Computed values

Formula  Symmetry  Theory  Result  observed
Ca2Sn4Se5S  Cmmm  GGA-PBEsol  crystal density 5.277 g/cm³; mean NN distance 2.911 Å; lattice parameter along the a axis 5.898 Å; lattice parameter b 17.77 Å; unit-cell parameter c 5.897 Å; average bond length from S to its 6 closest atoms 2.916 Å  -
C3Si  Pmma  r²SCAN  crystal density 3.318 g/cm³; mean NN distance 1.693 Å; lattice parameter along the a axis 2.804 Å; lattice parameter b 2.816 Å; unit-cell parameter c 8.127 Å; mean bond length between the C site and its 4 nearest neighbours 1.709 Å  -
HfZr2Rh  P4/mmm  r²SCAN  crystal density 9.620 g/cm³; mean NN distance 2.908 Å; lattice parameter along the a axis 3.304 Å; unit-cell parameter c 7.336 Å; mean bond length between the Rh site and its 8 nearest neighbours 2.842 Å  -
SrMgAg2  R-3m  r²SCAN  crystal density 5.185 g/cm³; mean NN distance 2.903 Å; lattice parameter along the a axis 4.757 Å; unit-cell parameter c 16.07 Å; mean bond length between the Ag site and its 7 nearest neighbours 2.924 Å  -
RhPdZnGe  P4mm  r²SCAN  crystal density 10.19 g/cm³; mean NN distance 2.600 Å; lattice parameter along the a axis 3.113 Å; unit-cell parameter c 5.838 Å; mean bond length between the Ge site and its 14 nearest neighbours 2.810 Å  -
Co2ZnGe2  P-3m1  r²SCAN  crystal density 8.265 g/cm³; mean NN distance 2.370 Å; lattice parameter along the a axis 4.011 Å; unit-cell parameter c 4.736 Å; mean bond length between the Zn site and its 6 nearest neighbours 2.443 Å  -
Hf2N2S  Immm  r²SCAN  crystal density 8.426 g/cm³; mean NN distance 2.222 Å; lattice parameter along the a axis 3.495 Å; lattice parameter b 4.119 Å; unit-cell parameter c 11.42 Å; mean bond length between the S site and its 4 nearest neighbours 2.648 Å  -
Hf3NbC2N2  P4/mmm  r²SCAN  crystal density 12.02 g/cm³; mean NN distance 2.258 Å; lattice parameter along the a axis 3.209 Å; unit-cell parameter c 9.133 Å; mean bond length between the Nb site and its 6 nearest neighbours 2.277 Å  -
NbPt  P2/m  r²SCAN  crystal density 14.77 g/cm³; mean NN distance 2.796 Å; lattice parameter along the a axis 5.006 Å; lattice parameter b 2.796 Å; unit-cell parameter c 7.097 Å; β (conventional cell) 102.0 degrees  -
Ti2Mo2Pt  I4/mmm  r²SCAN  crystal density 10.28 g/cm³; mean NN distance 2.718 Å; lattice parameter along the a axis 3.166 Å; unit-cell parameter c 15.56 Å; mean bond length between the Pt site and its 8 nearest neighbours 2.730 Å  -
TiAg2  I4/mmm  r²SCAN  crystal density 8.611 g/cm³; mean NN distance 2.814 Å; lattice parameter along the a axis 3.395 Å; unit-cell parameter c 8.818 Å; smallest separation between any silver atom and another atom 2.814 Å  -
Ag4Hg  Immm  r²SCAN  crystal density 11.57 g/cm³; mean NN distance 2.880 Å; lattice parameter along the a axis 2.926 Å; lattice parameter b 4.167 Å; unit-cell parameter c 14.88 Å; mean bond length between the Hg site and its 12 nearest neighbours 2.980 Å  -
In2GaNSb2  P-4m2  r²SCAN  crystal density 6.049 g/cm³; mean NN distance 2.464 Å; lattice parameter along the a axis 4.151 Å; unit-cell parameter c 17.74 Å; mean bond length between the N site and its 4 nearest neighbours 2.301 Å  -
ScNi2Ge2  I4/mmm  GGA-PBEsol  crystal density 6.968 g/cm³; mean NN distance 2.440 Å; lattice parameter along the a axis 3.860 Å; unit-cell parameter c 9.842 Å; mean bond length between the Ge site and its 5 nearest neighbours 2.324 Å  -
WMo2STe3Se2  Cm  r2SCAN+rVV10  crystal density 7.523 g/cm³; mean NN distance 2.551 Å; lattice parameter along the a axis 17.54 Å; lattice parameter b 3.395 Å; unit-cell parameter c 7.209 Å; β (conventional cell) 102.7 degrees  -
Ta2VPd9  P-3m1  r²SCAN  crystal density 12.56 g/cm³; mean NN distance 2.755 Å; lattice parameter along the a axis 5.556 Å; unit-cell parameter c 6.777 Å; average bond length from V to its 12 closest atoms 2.787 Å; average bond length from Ta to its 12 closest atoms 2.768 Å  -
RbNaTiO3  Cmcm  HSE  crystal density 3.768 g/cm³; mean NN distance 2.095 Å; lattice parameter along the a axis 5.898 Å; lattice parameter b 11.05 Å; unit-cell parameter c 5.529 Å; average bond length from Rb to its 22 closest atoms 3.373 Å  -
MgNiP  P4/nmm  r²SCAN  crystal density 4.527 g/cm³; mean NN distance 2.406 Å; lattice parameter along the a axis 3.778 Å; unit-cell parameter c 5.858 Å; mean bond length between the Ni site and its 12 nearest neighbours 2.559 Å  -
Mg2CdHgTe4  Pm  HSE  crystal density 5.156 g/cm³; mean NN distance 2.817 Å; lattice parameter along the a axis 7.963 Å; lattice parameter b 4.645 Å; unit-cell parameter c 8.030 Å; β (conventional cell) 109.0 degrees  -
Hf4W  I4/m  r²SCAN  crystal density 14.24 g/cm³; mean NN distance 2.824 Å; lattice parameter along the a axis 7.836 Å; unit-cell parameter c 3.410 Å; mean bond length between the Hf site and its 14 nearest neighbours 3.232 Å  -
YScS2  P4/mmm  GGA-PBEsol  crystal density 4.351 g/cm³; mean NN distance 2.663 Å; average bond length from Y to its 6 closest atoms 2.663 Å; average bond length from Sc to its 6 closest atoms 2.663 Å  -
AuPbAs  P3m1  r²SCAN  crystal density 10.84 g/cm³; mean NN distance 2.733 Å; lattice parameter along the a axis 4.370 Å; unit-cell parameter c 4.438 Å; mean bond length between the Pb site and its 6 nearest neighbours 3.215 Å  -
Sr4AsSe2I  P2/m  HSE  crystal density 4.463 g/cm³; mean NN distance 3.129 Å; lattice parameter along the a axis 7.810 Å; lattice parameter b 4.538 Å; unit-cell parameter c 7.872 Å; β (conventional cell) 108.7 degrees  -
RbY2InS4  P-6m2  HSE  crystal density 3.959 g/cm³; mean NN distance 2.885 Å; lattice parameter along the a axis 4.020 Å; unit-cell parameter c 15.18 Å; mean bond length between the In site and its 6 nearest neighbours 3.235 Å  -
Zn3Ag  P-6m2  r²SCAN  crystal density 8.417 g/cm³; mean NN distance 2.674 Å; lattice parameter along the a axis 2.845 Å; unit-cell parameter c 8.557 Å; mean bond length between the Zn site and its 12 nearest neighbours 2.763 Å  -
GaAl3N2As2  Cmm2  r²SCAN  crystal density 4.303 g/cm³; mean NN distance 2.091 Å; lattice parameter along the a axis 7.061 Å; lattice parameter b 7.174 Å; unit-cell parameter c 5.006 Å; mean bond length between the As site and its 5 nearest neighbours 2.581 Å  -
ordered Cd0.25Zn0.75S  P-43m  r²SCAN  crystal density 4.334 g/cm³; mean NN distance 2.369 Å; lattice parameter along the a axis 5.511 Å; mean bond length between the Cd site and its 4 nearest neighbours 2.506 Å  -
BaSrCdSb2  Cmc21  r²SCAN  crystal density 5.390 g/cm³; mean NN distance 3.114 Å; lattice parameter along the a axis 4.850 Å; lattice parameter b 18.69 Å; unit-cell parameter c 7.897 Å; mean bond length between the Cd site and its 4 nearest neighbours 2.962 Å  -
Sn2Mo2SSe7  P3m1  r2SCAN+rVV10  crystal density 6.179 g/cm³; mean NN distance 2.615 Å; lattice parameter along the a axis 3.516 Å; unit-cell parameter c 25.46 Å; mean bond length between the Sn site and its 6 nearest neighbours 2.678 Å  -
B20 NiSi  P213  r²SCAN  crystal density 6.477 g/cm³; mean NN distance 2.334 Å; lattice parameter along the a axis 4.465 Å; mean bond length between the Ni site and its 13 nearest neighbours 2.557 Å  NiSi (B31 (MnP type), Pnma): density = 5.86 g/cm³
CdTiTeO6  P312  r²SCAN  crystal density 5.748 g/cm³; mean NN distance 1.976 Å; lattice parameter along the a axis 5.161 Å; unit-cell parameter c 4.807 Å; mean bond length between the Cd site and its 6 nearest neighbours 2.336 Å  -
AuIn2Sn  I-4m2  r²SCAN  crystal density 9.621 g/cm³; mean NN distance 3.214 Å; lattice parameter along the a axis 4.554 Å; unit-cell parameter c 9.075 Å; mean bond length between the In site and its 12 nearest neighbours 3.216 Å  -